Calculated properties

Q: What does DLPNO-CCSD(T)/CBS//B3LYP-D4 plus ωB97M-V/SMD solvation give for the aqueous cleavage of the Si-H bond of SiH(SiH3)2-H (a cluster model of silicon) by HF (1 further explicit water, etchant at 1 mol/L, direct path with no adduct) (remark: this method missed its lab check)?
A: The free energy of activation ΔG<sub>act</sub> (25 °C, max. rise from reactants or any prior minimum) is 160.1 kJ/mol and the common logarithm of the transition-state theory (TST) rate per bond per second in 1 molar etchant at 25 °C is -15.3.

Task: estimate the PBEsol on HSE06 geometries result for a defect pair of zirconium substituting for hafnium and silicon substituting for hafnium in monoclinic hafnium dioxide (charge +1, spin 1/2, about C1 symmetry, nucleus: Zr with 7 O at 2.01 to 2.52 Å, part of the defect, 4.1 Å from the atom with the most spin) (remark: the isotropic part lacks core polarization).
Answer: ⁹¹Zr anisotropic hyperfine coupling constant b (A∥ = a + 2b) -0.69 MHz

Task: estimate the LDA on r2SCAN+rVV10 geometries result for an isolated slab with 6 metal-atom layers built from bulk ferroelectric Pca21 HfO<sub>2</sub> in the (111) orientation (polar axis c, with 1 × (OH⁻ added on the positive face and H⁺ added on the negative face), doped with 1 Al for Hf and 1 interstitial H per 45 Å² cell, dopants in the outermost cation layer at the polarization's positive face) (remark: the same calculation in r2SCAN+rVV10 missed its lab check).
Answer: segregation energy E<sub>seg</sub> relative to the slab centre (negative = favourable) -1.411 eV per Al

Q: What does HSE06+D3(BJ) give for interstitial H near the interface of amorphous HfO2 on monolayer MoS2 (0.5 Å into the amorphous HfO2 from interface 2, bonded to 1 O at charge +1, bonded to 1 Hf at charge -1) (remark: one site in one model; shallow levels aren't counted)?
A: The charge state of lowest formation energy for E<sub>F</sub> from E<sub>v</sub> to E<sub>c</sub> of monolayer MoS<sub>2</sub> is 1 e.

Task: estimate the ωB97X-D3(BJ) result for the TS of the protolysis TaI<sub>5</sub>(g) + H<sub>2</sub>O<sub>2</sub>(g) → Ta(OOH)I<sub>4</sub>(g) + HI(g) (singlet-state reaction).
Answer: absolute value of the imaginary frequency 865 cm⁻¹ and net charge of the first reactant fragment from Hirshfeld population analysis -0.08 e

Q: What does rev-vdW-DF2 give for the reaction RuCl2(CO)3* → RuCl(CO)3* + Cl* on Al-terminated RuAl(100) precovered with 3.7 C2H5 per nm² (1.07 nm² cell) (remark: this method missed its lab check on clean surfaces' barriers; the layer rearranges into a higher form than its reference, and a lower one may exist)?
A: The E<sub>TS</sub> − E<sub>IS</sub>, with the adsorbed reactant as initial state is 0.58 eV and the energy of the activated complex relative to the reactant in the gas phase is -2.91 eV.

Task: estimate the HSE06 ΔSCF on r2SCAN+rVV10 geometries result for a surface O atom (bonded to Si, and to Si of the adsorbate; 0.4 Å below the adsorbate-free surface's top heavy atom) beside the adsorbed product of the step O-SiH2(NEt2)* → O-SiH2(NHEt)* + CH2=CH2 (earlier: SiH2(NEt2)2 binds at O-H and loses NEt2 as HNEt2) on amorphous SiO<sub>2</sub> bearing 4.1 OH groups per square nanometer (adsorbed at an areal density of 0.69/nm²) (remark: its lab check passed, but had no case like this; one small patch, and a learned potential made the glass; the surface is metastable, as it has a lower form; the product may have lower forms).
Answer: O 1s core-level binding energy (CLBE, from the surface's pre-adsorption vacuum level, aligned to one measured peak) 538.07 eV and O 1s binding energy shift relative to the substrate peak -0.10 eV

Q: What does r2SCAN+rVV10 give for Cl-covered In<sub>0.5</sub>Ga<sub>0.5</sub>As(110) at a coverage of 11.0 Cl atoms/nm², starting from the clean surface (surface unit cell of 1.46 nm²) (remark: a rebuilt layer, which a real surface needn't reach; the alloy is an ordered stand-in)?
A: The avg. Bader partial charge prior to modification, surface In binding 1 added Cl is 0.79 e, the mean QTAIM (Bader) atomic charge of surface In in the modified surface, 1 added Cl attached is 1.01 e, the average backbond length to As before the modification for surface In bound to 1 of the added Cl (intact backbonds only) is 2.637 Å and the mean d(In–As) of intact back bonds, post-modification, surface In with 1 added Cl is 2.631 Å.

Q: What does r2SCAN give for S trapped at a vacancy of Si in Mo3Si (space group Pm-3n) (S next to 12 Mo)?
A: The QTAIM atomic charge q(S) is -1.14 e and the Bader atomic volume of sulfur is 15.8 Å^3.

Q: What does r2SCAN give for Cd on Zr's site in HfZrO4 (space group Cmmm) (remark: this charge state isn't settled)?
A: The nearest-neighbor Cd-O distance (charge state +1) is 2.11 Å, the Cd off-site displacement, q = +1 is 0.35 Å, the nearest-neighbor Cd-O distance (charge state -1) is 2.21 Å and the Cd off-site displacement, q = -1 is 0.00 Å.

Task: estimate the PBEsol on HSE06 geometries result for palladium substituting for zirconium in monoclinic zirconium oxide (charge +1, spin 1/2, about C1 symmetry, nucleus: O with 1 Pd at 1.97 Å and 3 Zr at 2.18 to 2.32 Å, 3.97 Å from the atom with the most spin) (remark: a lower, rearranged state exists).
Answer: isotropic hyperfine parameter a for ¹⁷O 2.11 MHz, anisotropic ¹⁷O hyperfine coupling constant b (A∥ = a + 2b) 3.74 MHz, ¹⁷O quadrupole coupling constant -6.03 MHz and spin-up minus spin-down electron count in the atom's Voronoi cell 0.018 electrons

Q: What does optB88-vdW//rev-vdW-DF2 give for Si<sub>2</sub>H<sub>6</sub>* → 2 SiH<sub>3</sub>* on acac-precovered Ru(0001) (2.5 acac/nm²) (1.59 nm² cell, acac: acetylacetonate) (remark: the same calculation in rev-vdW-DF2 missed its lab check on clean surfaces' barriers; any barrier to entering the layer is left out)?
A: The energy of the activated complex relative to the reactant in the gas phase is -3.51 eV.

Q: What does r2SCAN give for an In atom (bonded to 5 O; 2.60 Å from the defect) at interstitial H (charge +1; as a hydroxyl; nearest metals Ga at 2.5 Å, In at 2.6 Å, Ga at 2.6 Å, Ga at 2.7 Å and In at 2.8 Å) in amorphous In-Ga-O with In:Ga = 1:1 (remark: not checked against measurements; a learned potential made the glass; includes a lasting rearrangement of the glass; without the cell's charged background, about 0.2 eV higher per unit of positive charge; with the core hole its sign may differ)?
A: The initial-state ΔBE(In 1s) vs. the In mean in the defect-free film is 0.68 eV and the In 1s binding energy shift without final-state effects, relative to the same atom in the absence of the defect is 0.31 eV.

Task: estimate the HSE06 result for Zn substituting for Hf near the a-HfO<sub>2</sub>/a-InGaZnO<sub>4</sub> interface (1.3 Å from interface 2 in a-HfO<sub>2</sub>, coordinated by 6 O) (remark: one site in one model; includes a wider rearrangement of the stack; involves a charge at which the stack's own anions bond to each other; this method missed its lab check).
Answer: ε(0/-2) − E<sub>VBM</sub>, a-HfO<sub>2</sub> 1.63 eV and E<sub>CBM</sub>(a-HfO<sub>2</sub>) − ε(0/-2) 3.93 eV

Q: What does r2SCAN give for palladium (space group No. 225) (under uniaxial tension along [111], all other stress components relaxed) (remark: a lower, probably false magnetic state was set aside)?
A: The true tensile stress at 1% strain is 1.59 GPa, the true tensile stress at 2.5% strain is 3.92 GPa, the true tensile stress at 5% strain is 7.70 GPa and the true tensile stress at 7.5% strain is 11.2 GPa.

Task: estimate the RPBE ΔSCF on r2SCAN+rVV10 geometries result for an F atom (bonded to Ta of the surface) of adsorbed atomic F on distorted, bare (100) slab of cubic TaN (adsorbed at an areal density of 0.65/nm²) (remark: its lab check passed, but had no case like this; the thin slab distorts; the surface is metastable, as it has a lower form; the slab is probably too thin, so it may be 0.4 eV off).
Answer: F 1s core-level binding energy relative to E<sub>F</sub> (calibrated against one experimental peak) 684.30 eV

Task: estimate the r2SCAN on HSE06 geometries result for iridium substituting for titanium in rutile titanium(IV) oxide (charge 0, spin 1/2, about C2h symmetry, nucleus: O with 3 Ti at 1.95 to 1.98 Å, 4.08 Å from the atom with the most spin, mean of 4 alike).
Answer: ¹⁷O quadrupole coupling constant 1.35 MHz and spin-up minus spin-down electron count in the atom's Voronoi cell 0.002 electrons

Task: estimate the RPBE on rescaled rev-vdW-DF2 geometries result for Ga substituting for one N atom in the outermost layer of the TiN(100) surface (Ga displaced from the lattice site after relaxation) (remark: the same calculation in rev-vdW-DF2 missed its lab check on pure metals; run without spin, though it may be magnetic).
Answer: Ga-for-N substitution energy relative to gas-phase GaH<sub>3</sub> less 3/2 H<sub>2</sub> (Ga source) and gas-phase NH<sub>3</sub> less 3/2 H<sub>2</sub> (N sink) 0.46 eV and segregation energy ΔE<sub>seg</sub> referenced to a like site 4.3 Å beneath the surface (negative values favour this site) -4.40 eV

Q: What does detailed balance with unit sticking on optB88-vdW//rev-vdW-DF2 give for CH3C(CH2)NH2 adsorbed on Al/Cu-terminated η2-CuAl(001) (axes b < c < a) (remark: the same calculation in rev-vdW-DF2 missed its lab check on binding energies)?
A: The desorption rate constant at 200 °C, log10(k/s⁻¹) is -3.1, the desorption rate constant at 300 °C, log10(k/s⁻¹) is 0.7 and the desorption rate constant at 400 °C, log10(k/s⁻¹) is 3.4.

Task: estimate the DD-PBE0 on HSE06 geometries result for an interstitial rhodium atom in β-trisilicon tetranitride (charge -2, spin 1/2, about C3h symmetry, nucleus: N with 3 Si at 1.73 to 1.74 Å, 6.0 Å from the atom with the most spin, mean of 6 alike) (remark: this charge is never the stable one).
Answer: ¹⁴N Fermi contact hyperfine constant 1.48 MHz, nitrogen-14 anisotropic hyperfine parameter (A∥ − a)/2 0.08 MHz, ¹⁴N quadrupole coupling constant e²qQ/h -2.41 MHz and spin-up minus spin-down electron count in the atom's Voronoi cell 0.003 electrons

Task: estimate the DD-r2SCAN result for a defect pair of zirconium substituting for aluminum and magnesium substituting for aluminum in alpha-aluminium oxide (lowest-energy configuration for each charge state) (remark: the supercell may bias an open shell's anisotropy; not checked against measurements).
Answer: min eig(P<sub>ij</sub>), elastic dipole tensor, q = -1, E<sub>F</sub> − E<sub>VBM</sub> = 0 (positive for expansion) 20.1 eV, intermediate principal double-force moment of the defect (elastic dipole, positive = expansive), charge -1, Fermi level at the top of the valence band 32.3 eV and highest elastic dipole principal value for the defect with charge -1, Fermi level at the top of the valence band (expansion positive) 35.1 eV

Task: estimate the r2SCAN result for carborundum (space group No. 216) (under (001)[110] shear, all other stress components relaxed).
Answer: strain energy at 21% shear strain 343.7 meV/atom, strain energy at 24.5% shear strain 451.3 meV/atom, strain energy at 28% shear strain 559.5 meV/atom, strain energy at 28.5% shear strain 575.0 meV/atom and strain energy at 28.9% shear strain 585.0 meV/atom

Task: estimate the r2SCAN result for an interstitial osmium atom in zirconium(IV) carbide (space group No. 225) (remark: not checked against measurements).
Answer: E<sub>sol</sub>(Os) vs. bulk Os 8.19 eV

Q: What does PBEsol give for B at the Cu(111)/TaN(0001) coincidence interface with Ta-terminated WC-type TaN (area per solute 0.66 nm², supercell with 4:3 surface cells, rotation angle 30°, in-plane strains in TaN of -0.6% and -0.6%) (remark: the same calculation in r2SCAN missed its lab check; an idealized interface, with no sites tried inside the TaN; the conductor would break within itself first)?
A: The Rice-Wang change in work of separation per solute atom, solute on the Cu fracture surface (negative if embrittling) is 1.05 eV.